First-principles data

| crystal | space group | functional | high-frequency dielectric constant | ε_ion | refractive index | birefringence Δn | reflectance R (hν < Eg) | electronic polarizability αe [Å³ per formula unit] |
|---|---|---|---|---|---|---|---|---|
| CrSiF6·4H2O | P2_1/c, monoclinic | r2SCAN+U+rVV10 and HSE06 | 2.07 | 3.00 | 1.44 | 0.045 | 0.032 | 11.1 |